First-principles data

rock-salt barium selenide (Fm3̄m, no. 225), ε_biax = +2.4% in the (001) plane, all other strains zero; DFT (PBE); min. optical phonon freq. at Γ (imag. as negative) 81.22 cm-1
BiMg₂ (Fm3̄m, no. 225); PW91 (remark: without LO-TO splitting); top zone-centre optical mode 150 cm-1